Pb2CdSnS4 (Pmm2) | SCAN | 589 nm reflectivity: 44.20 % | optical constant n at 589 nm: 4.419 | imaginary part of the refractive index at 589 nm: 1.520 | optical constant n at 193 nm: 1.075 | imaginary part of the refractive index at 193 nm: 1.687
SrCoZnGa2 (P4/mmm, #123) | revTPSS | 589 nm reflectivity: 52.31 % | optical constant n at 589 nm: 4.177 | imaginary part of the refractive index at 589 nm: 2.870 | optical constant n at 193 nm: 1.071 | imaginary part of the refractive index at 193 nm: 1.976
Mo2FeB2 (P4/mbm, #127) | r2SCAN+rVV10 | 589 nm reflectivity: 57.07 % | optical constant n at 589 nm: 3.361 | imaginary part of the refractive index at 589 nm: 3.507 | optical constant n at 193 nm: 2.008 | imaginary part of the refractive index at 193 nm: 2.510
Al (Pa-3, #205) | WC | 589 nm reflectivity: 94.46 % | optical constant n at 589 nm: 0.753 | imaginary part of the refractive index at 589 nm: 7.159 | optical constant n at 193 nm: 0.086 | imaginary part of the refractive index at 193 nm: 2.160 [experiment: Al (Fm-3m): refractive index 0.97 (at 600 nm)]